DFT results

HSE06 on r2SCAN geometries gives an In atom (neighbours O at 2.07, 2.07, 2.11, 2.22 and 2.27 Å; nearest metal Zn at 3.18 Å; 3.2 Å from the defect) at interstitial H (charge 0; as H on metal; nearest metals Zn at 1.7 Å, Zn at 1.7 Å, Ga at 2.8 Å, In at 3.1 Å and In at 3.2 Å) in a-InGaZnO4 (cooling rate 3 K/ps) (remark: a learned potential made the glass; the structure isn't a minimum in HSE06; this method's Ga and In couplings were 30 to 70% too small in two measured radicals; the isotropic part lacks core polarization; this form is never the stable one in HSE06) an isotropic ¹¹⁵In HFCC of -50.3 MHz, a ¹¹⁵In hyperfine coupling tensor principal component (smallest in magnitude) of -48.5 MHz, an intermediate-magnitude principal value of the ¹¹⁵In hyperfine tensor of -50.5 MHz and a strongest principal hyperfine coupling to the indium-115 nucleus of -52.0 MHz.
LAK on r2SCAN geometries predicts that an In atom (neighbours O at 2.07, 2.19, 2.19, 2.20 and 2.21 Å; nearest metal Zn at 3.06 Å; 2.4 Å from the defect) at an O vacancy holding one H (charge 0; as H on metal; the missing O was bonded to 2 In and 1 Ga; nearest metals Zn at 1.7 Å, Ga at 1.9 Å, In at 2.4 Å, In at 2.5 Å and In at 3.8 Å) in amorphous In-Ga-Zn oxide (In:Ga:Zn = 1:2:1) (remark: not checked against measurements; a learned potential made the glass; it may ionize in a larger cell; the isotropic part lacks core polarization; this form is never the stable one in HSE06) has an isotropic ¹¹⁵In HFCC of 84.0 MHz, a ¹¹⁵In hyperfine coupling tensor principal component (smallest in magnitude) of 82.0 MHz, an intermediate-magnitude principal value of the ¹¹⁵In hyperfine tensor of 82.0 MHz and a strongest principal hyperfine coupling to the indium-115 nucleus of 89.0 MHz.
LAK on r2SCAN geometries gives an In atom (neighbours O at 2.15, 2.16, 2.22 and 2.23 Å; nearest metal Zn at 2.93 Å; 1.97 Å from the defect) with the most spin in its sphere at an O vacancy (charge +1; the missing O was bonded to 3 In; nearest metals In at 2.0 Å, In at 2.0 Å, In at 2.2 Å, Zn at 3.2 Å and Zn at 3.2 Å) in amorphous indium zinc oxide with an atomic In:Zn ratio of 1:5 (remark: not checked against measurements; a learned potential made the glass; it may ionize in a larger cell; the isotropic part lacks core polarization; this form is never the stable one in HSE06) an isotropic ¹¹⁵In HFCC of 2282 MHz, a ¹¹⁵In hyperfine coupling tensor principal component (smallest in magnitude) of 2217 MHz, an intermediate-magnitude principal value of the ¹¹⁵In hyperfine tensor of 2219 MHz and a strongest principal hyperfine coupling to the indium-115 nucleus of 2410 MHz.
DFT (r2SCAN) predicts that an In atom (neighbours O at 2.09, 2.14, 2.16, 2.17, 2.25 and 2.30 Å; nearest metal Zn at 2.91 Å; 4.92 Å from the defect) at an O vacancy (charge +1; the missing O was bonded to 2 In and 1 Ga; nearest metals In at 2.0 Å, In at 2.1 Å, Ga at 2.8 Å, Zn at 3.7 Å and Ga at 3.8 Å) in amorphous mixed oxide of indium, gallium and zinc in the atomic proportions 2:1:1 (remark: not checked against measurements; a learned potential made the glass; this method's Ga and In couplings were 30 to 70% too small in two measured radicals; the isotropic part lacks core polarization; this form is never the stable one in HSE06) has an isotropic ¹¹⁵In HFCC of 22.5 MHz, a ¹¹⁵In hyperfine coupling tensor principal component (smallest in magnitude) of 21.4 MHz, an intermediate-magnitude principal value of the ¹¹⁵In hyperfine tensor of 21.7 MHz and a strongest principal hyperfine coupling to the indium-115 nucleus of 24.3 MHz.
DFT (r2SCAN) gives an In atom (neighbours O at 2.11, 2.17, 2.20, 2.22, 2.22 and 2.22 Å; nearest metal Ga at 3.02 Å; 5.08 Å from the defect) at an O vacancy (charge +1; the missing O was bonded to 1 In and 2 Ga; nearest metals Ga at 1.8 Å, Ga at 1.9 Å, In at 2.3 Å, In at 3.5 Å and Ga at 3.6 Å) in amorphous indium gallium oxide with an atomic In:Ga ratio of 1:1 (remark: not checked against measurements; a learned potential made the glass; this method's Ga and In couplings were 30 to 70% too small in two measured radicals; the isotropic part lacks core polarization; this form is never the stable one in HSE06) an isotropic ¹¹⁵In HFCC of 53.2 MHz, a ¹¹⁵In hyperfine coupling tensor principal component (smallest in magnitude) of 51.1 MHz, an intermediate-magnitude principal value of the ¹¹⁵In hyperfine tensor of 51.3 MHz and a strongest principal hyperfine coupling to the indium-115 nucleus of 57.2 MHz.
LAK on r2SCAN geometries gives an In atom (neighbours O at 2.05, 2.13, 2.14, 2.21, 2.34 and 2.41 Å; nearest metal In at 3.09 Å; 5.46 Å from the defect) at an O vacancy (charge +1; the missing O was bonded to 2 In and 1 Ga; nearest metals Ga at 1.9 Å, In at 2.1 Å, In at 2.7 Å, Ga at 3.5 Å and Ga at 3.5 Å) in amorphous indium gallium oxide with an atomic In:Ga ratio of 1:2 (remark: not checked against measurements; a learned potential made the glass; the isotropic part lacks core polarization; this form is never the stable one in HSE06) an isotropic ¹¹⁵In HFCC of 23.2 MHz, a ¹¹⁵In hyperfine coupling tensor principal component (smallest in magnitude) of 21.5 MHz, an intermediate-magnitude principal value of the ¹¹⁵In hyperfine tensor of 21.9 MHz and a strongest principal hyperfine coupling to the indium-115 nucleus of 26.1 MHz.
HSE06 on r2SCAN geometries gives an In atom (neighbours O at 2.05, 2.07, 2.15 and 2.18 Å; nearest metal In at 3.14 Å; 5.0 Å from the defect) at an O vacancy holding one H (charge 0; as H on metal; the missing O was bonded to 1 In and 2 Zn; nearest metals Zn at 1.8 Å, Zn at 2.0 Å, In at 2.1 Å, In at 3.2 Å and Zn at 3.3 Å) in amorphous indium zinc oxide with an atomic In:Zn ratio of 1:2 (remark: not checked against measurements; a learned potential made the glass; it may ionize in a larger cell; this method's Ga and In couplings were 30 to 70% too small in two measured radicals; the isotropic part lacks core polarization; this form is never the stable one in HSE06) an isotropic ¹¹⁵In HFCC of 1510 MHz, a ¹¹⁵In hyperfine coupling tensor principal component (smallest in magnitude) of 1456 MHz, an intermediate-magnitude principal value of the ¹¹⁵In hyperfine tensor of 1462 MHz and a strongest principal hyperfine coupling to the indium-115 nucleus of 1611 MHz.
LAK on r2SCAN geometries predicts that an In atom (neighbours O at 2.06, 2.08, 2.11 and 2.39 Å; nearest metal Ga at 2.97 Å; 5.2 Å from the defect) at an O vacancy holding one H (charge 0; as H on metal; the missing O was bonded to 3 Ga; nearest metals Ga at 1.8 Å, Ga at 1.8 Å, Ga at 2.4 Å, Ga at 3.4 Å and Ga at 3.5 Å) in amorphous indium gallium oxide with an atomic In:Ga ratio of 1:5 (remark: not checked against measurements; a learned potential made the glass; the isotropic part lacks core polarization; this form is never the stable one in HSE06) has an isotropic ¹¹⁵In HFCC of 1647 MHz, a ¹¹⁵In hyperfine coupling tensor principal component (smallest in magnitude) of 1577 MHz, an intermediate-magnitude principal value of the ¹¹⁵In hyperfine tensor of 1587 MHz and a strongest principal hyperfine coupling to the indium-115 nucleus of 1777 MHz.
LAK on r2SCAN geometries predicts that an In atom (neighbours O at 2.04, 2.07, 2.11 and 2.14 Å; nearest metal Ga at 3.26 Å; 2.46 Å from the defect) at an O vacancy (charge +1; the missing O was bonded to 3 In and 1 Ga; nearest metals Ga at 1.9 Å, In at 2.3 Å, In at 2.5 Å, In at 2.8 Å and In at 3.5 Å) in amorphous mixed oxide of indium, gallium and zinc in the atomic proportions 10:1:1 (remark: not checked against measurements; a learned potential made the glass; the isotropic part lacks core polarization; this form is never the stable one in HSE06) has an isotropic ¹¹⁵In HFCC of 83.0 MHz, a ¹¹⁵In hyperfine coupling tensor principal component (smallest in magnitude) of 72.0 MHz, an intermediate-magnitude principal value of the ¹¹⁵In hyperfine tensor of 74.0 MHz and a strongest principal hyperfine coupling to the indium-115 nucleus of 103 MHz.
LAK on r2SCAN geometries predicts that an In atom (neighbours O at 2.12, 2.12, 2.15, 2.17 and 2.24 Å; nearest metal In at 2.98 Å; 2.57 Å from the defect) at an O vacancy (charge +1; the missing O was bonded to 3 In and 1 Zn; nearest metals Zn at 2.0 Å, In at 2.1 Å, In at 2.6 Å, In at 3.1 Å and Zn at 3.6 Å) in amorphous mixed oxide of indium, gallium and zinc in the atomic proportions 4:2:3 (remark: not checked against measurements; a learned potential made the glass; it may ionize in a larger cell; the isotropic part lacks core polarization; this form is never the stable one in HSE06) has an isotropic ¹¹⁵In HFCC of 211 MHz, a ¹¹⁵In hyperfine coupling tensor principal component (smallest in magnitude) of 205 MHz, an intermediate-magnitude principal value of the ¹¹⁵In hyperfine tensor of 205 MHz and a strongest principal hyperfine coupling to the indium-115 nucleus of 224 MHz.
LAK on r2SCAN geometries gives an In atom (neighbours O at 2.07, 2.08, 2.23, 2.25, 2.43 and 2.59 Å; nearest metal In at 3.29 Å; 5.42 Å from the defect) at an O vacancy (charge +1; the missing O was bonded to 3 In; nearest metals In at 1.8 Å, In at 2.3 Å, In at 3.4 Å, In at 3.6 Å and In at 3.7 Å) in amorphous indium zinc oxide with an atomic In:Zn ratio of 2:1 (remark: not checked against measurements; a learned potential made the glass; it may ionize in a larger cell; the isotropic part lacks core polarization; this form is never the stable one in HSE06) an isotropic ¹¹⁵In HFCC of 87.0 MHz, a ¹¹⁵In hyperfine coupling tensor principal component (smallest in magnitude) of 83.0 MHz, an intermediate-magnitude principal value of the ¹¹⁵In hyperfine tensor of 84.0 MHz and a strongest principal hyperfine coupling to the indium-115 nucleus of 95.0 MHz.
DFT (r2SCAN) gives an In atom (neighbours O at 2.05, 2.08, 2.11, 2.19 and 2.27 Å; nearest metal Ga at 2.92 Å; 3.87 Å from the defect) at an O vacancy (charge +1; the missing O was bonded to 3 Ga; nearest metals Ga at 1.8 Å, Ga at 2.0 Å, Ga at 2.2 Å, Ga at 3.1 Å and Zn at 3.1 Å) in amorphous In-Ga-Zn oxide (In:Ga:Zn = 1:4:1) (remark: not checked against measurements; a learned potential made the glass; it may ionize in a larger cell; this method's Ga and In couplings were 30 to 70% too small in two measured radicals; the isotropic part lacks core polarization; this form is never the stable one in HSE06) an isotropic ¹¹⁵In HFCC of 212 MHz, a ¹¹⁵In hyperfine coupling tensor principal component (smallest in magnitude) of 210 MHz, an intermediate-magnitude principal value of the ¹¹⁵In hyperfine tensor of 210 MHz and a strongest principal hyperfine coupling to the indium-115 nucleus of 217 MHz.
LAK on r2SCAN geometries gives an In atom (neighbours O at 2.08, 2.11, 2.13, 2.21 and 2.22 Å; H at 2.08 Å; nearest metal Zn at 3.09 Å; 2.08 Å from the defect) at interstitial H (charge 0; as H on metal; nearest metals Zn at 1.9 Å, In at 2.1 Å, In at 2.4 Å, Zn at 2.8 Å and In at 3.3 Å) in amorphous mixed oxide of indium, gallium and zinc in the atomic proportions 3:1:2 (remark: a learned potential made the glass; the structure isn't a minimum in HSE06; the isotropic part lacks core polarization; this form is never the stable one in HSE06) an isotropic ¹¹⁵In HFCC of -218 MHz, a ¹¹⁵In hyperfine coupling tensor principal component (smallest in magnitude) of -205 MHz, an intermediate-magnitude principal value of the ¹¹⁵In hyperfine tensor of -222 MHz and a strongest principal hyperfine coupling to the indium-115 nucleus of -228 MHz.
HSE06 on r2SCAN geometries predicts that an In atom (neighbours O at 2.13, 2.17, 2.28, 2.29 and 2.30 Å; nearest metal Ga at 3.08 Å; 1.85 Å from the defect) with the most spin in its sphere at an O vacancy (charge +1; the missing O was bonded to 2 In and 2 Zn; nearest metals In at 1.9 Å, In at 2.3 Å, Zn at 2.3 Å, Zn at 2.4 Å and Zn at 3.4 Å) in amorphous mixed oxide of indium, gallium and zinc in the atomic proportions 1:3:2 (remark: not checked against measurements; a learned potential made the glass; this method's Ga and In couplings were 30 to 70% too small in two measured radicals; the isotropic part lacks core polarization; this form is never the stable one in HSE06) has an isotropic ¹¹⁵In HFCC of 3942 MHz, a ¹¹⁵In hyperfine coupling tensor principal component (smallest in magnitude) of 3878 MHz, an intermediate-magnitude principal value of the ¹¹⁵In hyperfine tensor of 3879 MHz and a strongest principal hyperfine coupling to the indium-115 nucleus of 4069 MHz.
LAK on r2SCAN geometries gives an In atom (neighbours O at 2.12, 2.15, 2.16, 2.20, 2.25 and 2.49 Å; nearest metal Zn at 3.04 Å; 5.0 Å from the defect) at an O vacancy (charge +1; the missing O was bonded to 3 In; nearest metals In at 2.1 Å, In at 2.5 Å, In at 2.6 Å, In at 3.1 Å and In at 3.3 Å) in amorphous indium zinc oxide with an atomic In:Zn ratio of 5:1 (remark: not checked against measurements; a learned potential made the glass; it may ionize in a larger cell; the isotropic part lacks core polarization; this form is never the stable one in HSE06) an isotropic ¹¹⁵In HFCC of 91.0 MHz, a ¹¹⁵In hyperfine coupling tensor principal component (smallest in magnitude) of 90.0 MHz, an intermediate-magnitude principal value of the ¹¹⁵In hyperfine tensor of 90.0 MHz and a strongest principal hyperfine coupling to the indium-115 nucleus of 93.0 MHz.
DFT (r2SCAN) predicts that an In atom (neighbours O at 2.13, 2.16, 2.19, 2.25, 2.26 and 2.38 Å; nearest metal Zn at 3.10 Å; 4.49 Å from the defect) at an O vacancy (charge +1; the missing O was bonded to 2 In, 1 Ga and 1 Zn; nearest metals Ga at 1.8 Å, Zn at 1.9 Å, In at 2.7 Å, In at 2.8 Å and Zn at 3.3 Å) in amorphous mixed oxide of indium, gallium and zinc in the atomic proportions 2:1:2 (remark: not checked against measurements; a learned potential made the glass; this method's Ga and In couplings were 30 to 70% too small in two measured radicals; the isotropic part lacks core polarization; this form is never the stable one in HSE06) has an isotropic ¹¹⁵In HFCC of 87.3 MHz, a ¹¹⁵In hyperfine coupling tensor principal component (smallest in magnitude) of 85.8 MHz, an intermediate-magnitude principal value of the ¹¹⁵In hyperfine tensor of 85.8 MHz and a strongest principal hyperfine coupling to the indium-115 nucleus of 90.2 MHz.
LAK on r2SCAN geometries predicts that an In atom (neighbours O at 2.03, 2.07, 2.16, 2.19 and 2.21 Å; nearest metal Ga at 2.96 Å; 2.46 Å from the defect) at an O vacancy (charge +1; the missing O was bonded to 4 In; nearest metals In at 2.1 Å, In at 2.2 Å, In at 2.4 Å, In at 2.5 Å and Ga at 3.4 Å) in amorphous indium gallium oxide with an atomic In:Ga ratio of 2:1 (remark: not checked against measurements; a learned potential made the glass; it may ionize in a larger cell; the isotropic part lacks core polarization; this form is never the stable one in HSE06) has an isotropic ¹¹⁵In HFCC of 179 MHz, a ¹¹⁵In hyperfine coupling tensor principal component (smallest in magnitude) of 173 MHz, an intermediate-magnitude principal value of the ¹¹⁵In hyperfine tensor of 174 MHz and a strongest principal hyperfine coupling to the indium-115 nucleus of 189 MHz.
LAK on r2SCAN geometries predicts that an In atom (neighbours O at 2.03, 2.07, 2.17, 2.23 and 2.25 Å; nearest metal In at 3.01 Å; 2.63 Å from the defect) at an O vacancy (charge +1; the missing O was bonded to 4 In; nearest metals In at 2.0 Å, In at 2.4 Å, In at 2.6 Å, In at 2.6 Å and Zn at 3.3 Å) in amorphous mixed oxide of indium, gallium and zinc in the atomic proportions 5:1:3 (remark: not checked against measurements; a learned potential made the glass; it may ionize in a larger cell; the isotropic part lacks core polarization) has an isotropic ¹¹⁵In HFCC of 43.0 MHz, a ¹¹⁵In hyperfine coupling tensor principal component (smallest in magnitude) of 32.0 MHz, an intermediate-magnitude principal value of the ¹¹⁵In hyperfine tensor of 36.0 MHz and a strongest principal hyperfine coupling to the indium-115 nucleus of 62.0 MHz.
LAK on r2SCAN geometries gives an In atom (neighbours O at 2.05, 2.09, 2.11, 2.14 and 2.18 Å; nearest metal Zn at 3.03 Å; 4.65 Å from the defect) at an O vacancy (charge +1; the missing O was bonded to 1 In and 2 Ga; nearest metals Ga at 1.8 Å, Ga at 1.8 Å, In at 2.3 Å, Zn at 3.1 Å and Ga at 3.4 Å) in amorphous mixed oxide of indium, gallium and zinc in the atomic proportions 1:1:2 (remark: not checked against measurements; a learned potential made the glass; the isotropic part lacks core polarization; this form is never the stable one in HSE06) an isotropic ¹¹⁵In HFCC of 64.6 MHz, a ¹¹⁵In hyperfine coupling tensor principal component (smallest in magnitude) of 60.2 MHz, an intermediate-magnitude principal value of the ¹¹⁵In hyperfine tensor of 61.3 MHz and a strongest principal hyperfine coupling to the indium-115 nucleus of 72.3 MHz.
HSE06 on r2SCAN geometries gives an In atom (neighbours O at 2.06, 2.07, 2.12 and 2.22 Å; nearest metal Ga at 2.98 Å; 1.81 Å from the defect) with the most spin in its sphere at an O vacancy (charge +1; the missing O was bonded to 4 In; nearest metals In at 1.8 Å, In at 2.1 Å, In at 2.2 Å, In at 2.6 Å and In at 3.6 Å) in amorphous In-Ga-Zn oxide (In:Ga:Zn = 4:1:1) (remark: not checked against measurements; a learned potential made the glass; this method's Ga and In couplings were 30 to 70% too small in two measured radicals; the isotropic part lacks core polarization; this form is never the stable one in HSE06) an isotropic ¹¹⁵In HFCC of 2033 MHz, a ¹¹⁵In hyperfine coupling tensor principal component (smallest in magnitude) of 1965 MHz, an intermediate-magnitude principal value of the ¹¹⁵In hyperfine tensor of 1967 MHz and a strongest principal hyperfine coupling to the indium-115 nucleus of 2166 MHz.
DFT (r2SCAN) predicts that an In atom (neighbours O at 2.10, 2.16, 2.20, 2.21, 2.35 and 2.52 Å; nearest metal Zn at 3.12 Å; 4.36 Å from the defect) at an O vacancy (charge +1; the missing O was bonded to 1 In and 3 Zn; nearest metals Zn at 1.9 Å, Zn at 2.0 Å, Zn at 2.4 Å, In at 2.6 Å and Zn at 3.1 Å) in amorphous In-Zn oxide (In:Zn = 1:3) (remark: not checked against measurements; a learned potential made the glass; it may ionize in a larger cell; this method's Ga and In couplings were 30 to 70% too small in two measured radicals; the isotropic part lacks core polarization; this form is never the stable one in HSE06) has an isotropic ¹¹⁵In HFCC of 103 MHz, a ¹¹⁵In hyperfine coupling tensor principal component (smallest in magnitude) of 102 MHz, an intermediate-magnitude principal value of the ¹¹⁵In hyperfine tensor of 102 MHz and a strongest principal hyperfine coupling to the indium-115 nucleus of 104 MHz.
HSE06 on r2SCAN geometries gives an In atom (neighbours O at 2.09, 2.13, 2.19, 2.29, 2.45 and 2.54 Å; nearest metal Zn at 2.98 Å; 5.24 Å from the defect) at an O vacancy (charge +1; the missing O was bonded to 1 In and 3 Zn; nearest metals In at 2.0 Å, Zn at 2.4 Å, Zn at 2.5 Å, Zn at 2.7 Å and Zn at 3.7 Å) in amorphous mixed oxide of indium, gallium and zinc in the atomic proportions 5:1:6 (remark: not checked against measurements; a learned potential made the glass; this method's Ga and In couplings were 30 to 70% too small in two measured radicals; the isotropic part lacks core polarization; this form is never the stable one in HSE06) an isotropic ¹¹⁵In HFCC of 40.5 MHz, a ¹¹⁵In hyperfine coupling tensor principal component (smallest in magnitude) of 38.7 MHz, an intermediate-magnitude principal value of the ¹¹⁵In hyperfine tensor of 38.9 MHz and a strongest principal hyperfine coupling to the indium-115 nucleus of 43.9 MHz.